Calculated properties

- TaCrSi3C5 (P3m1): MVS mean density of states in a window of roughly ±0.2 eV centred on E_F 0.238 states/eV per atom, spin polarization near the Fermi level -30.49 %, largest atomic spin magnetic moment 2.369 μB
- Au2Cu (Cmcm), -1% biaxial strain in the (001) plane: r2SCAN mean density of states in a window of roughly ±0.2 eV centred on E_F 0.251 states/eV per atom, strain energy per atom 1.608 meV/atom, half-trace of the in-plane stress tensor (compression negative) -1.544 GPa
- Pt2Mo (Immm), P = 8 GPa: TM mean density of states in a window of roughly ±0.2 eV centred on E_F 0.586 states/eV per atom, average Fermi velocity 5.545 10⁵ m/s
- Ni2RuCdC (P4/mmm): WC mean density of states in a window of roughly ±0.2 eV centred on E_F 0.442 states/eV per atom
- AlFe2 (P-3m1): LDA+SOC mean density of states in a window of roughly ±0.2 eV centred on E_F 0.670 states/eV per atom, largest atomic spin magnetic moment 2.065 μB, maximum absolute m_orb over all atomic sites 0.044 μB
- Au2AgSb (P4/mmm), fixed InAu2Sb cell: HSE06 (remark: doubtful) mean density of states in a window of roughly ±0.2 eV centred on E_F 0.290 states/eV per atom, average Fermi velocity 12.42 10⁵ m/s
- In3Ni2Co (P-3m1): PBEsol mean density of states in a window of roughly ±0.2 eV centred on E_F 0.717 states/eV per atom, spin polarization near the Fermi level -27.02 %, arithmetic mean of the Voigt and Reuss shear moduli 37.42 GPa, polycrystalline Young's modulus (Hill) 103.0 GPa, second-order elastic constant C11 220.5 GPa, second-order elastic constant C12 106.6 GPa
- In2S (Fmm2): HSE06 mean density of states in a window of roughly ±0.2 eV centred on E_F 0.191 states/eV per atom, average Fermi velocity 7.724 10⁵ m/s
- Ti3STe5 (P3m1): r2SCAN+D3(BJ) mean density of states in a window of roughly ±0.2 eV centred on E_F 0.405 states/eV per atom
- Ru2DySi2 (I4/mmm): PBEsol mean density of states in a window of roughly ±0.2 eV centred on E_F 1.646 states/eV per atom, spin polarization near the Fermi level -66.67 %, largest atomic spin magnetic moment 4.672 μB [measured: ordered moment 9.33 μB (for Dy)]
- Ti2SSe3, free-standing 2D crystal: PBEsol mean density of states in a window of roughly ±0.2 eV centred on E_F 0.280 states/eV per atom
- tetrataenite (FeNi), [001]–[110] shear strain: +6.75%: HSE06 mean density of states in a window of roughly ±0.2 eV centred on E_F 0.440 states/eV per atom, spin polarization near the Fermi level -55.94 %, largest atomic spin magnetic moment 3.158 μB [measured: unstrained Fe0.5Ni0.5 (alloy, Fm-3m): ordered moment 2.54 μB (single crystal, for Fe, 300 K, disordered, neutron scattering)]
- BaNiPb3 (I4mm), on the lattice of BaNiSn3: PBEsol mean density of states in a window of roughly ±0.2 eV centred on E_F 0.337 states/eV per atom
- HfCrF6 (R-3): vdW-DF-cx mean density of states in a window of roughly ±0.2 eV centred on E_F 0.527 states/eV per atom, spin polarization near the Fermi level 100 %, largest atomic spin magnetic moment 3.675 μB
- AuNi2Fe (R-3m): PBEsol mean density of states in a window of roughly ±0.2 eV centred on E_F 0.914 states/eV per atom, average Fermi velocity 3.619 10⁵ m/s, spin polarization near the Fermi level -63.02 %, largest atomic spin magnetic moment 2.694 μB
- Pd3SeS5 (R3), ε_biax = +2% in the (0001) plane, all other strains zero: v2-sregTM mean density of states in a window of roughly ±0.2 eV centred on E_F 0.319 states/eV per atom
- ZnPt4Hf2Mg (R-3m), uniaxial strain ∥ [0001]: +2.4%: PBEsol mean density of states in a window of roughly ±0.2 eV centred on E_F 0.494 states/eV per atom, strain energy per atom 3.983 meV/atom, axial stress under uniaxial loading (tensile positive) 3.000 GPa
- NiAs-type SnIr (P63/mmc), P = 12 GPa: LDA mean density of states in a window of roughly ±0.2 eV centred on E_F 0.349 states/eV per atom, average Fermi velocity 8.562 10⁵ m/s
- PdTa5 (P4/mmm): v2-sregTM mean density of states in a window of roughly ±0.2 eV centred on E_F 0.979 states/eV per atom
- ZrCo3Ge4 (Pm): PBEsol mean density of states in a window of roughly ±0.2 eV centred on E_F 0.637 states/eV per atom
- AlGa4Co5 (P4/mmm), uniaxial strain ∥ [110]: -0.75%: LDA (remark: doubtful: the average over energy may be far from the value at the Fermi level itself, and can even change the other way) mean density of states in a window of roughly ±0.2 eV centred on E_F 0.640 states/eV per atom
- In4NAsBi2 (P3m1): SCAN mean density of states in a window of roughly ±0.2 eV centred on E_F 0.296 states/eV per atom
- CuNi3Fe2 (P4/mmm), +1.5% biaxial strain parallel to (110): r2SCAN mean density of states in a window of roughly ±0.2 eV centred on E_F 0.620 states/eV per atom, spin polarization near the Fermi level -56.69 %, largest atomic spin magnetic moment 2.878 μB
- Pd2IrTi3Ge2Si (Amm2): WC mean density of states in a window of roughly ±0.2 eV centred on E_F 0.756 states/eV per atom